First-principles data

HSE03 run on RuWO₅ (space group Pmma), (100) face, 7.7 Å film finished: work function Φ = 4.57 eV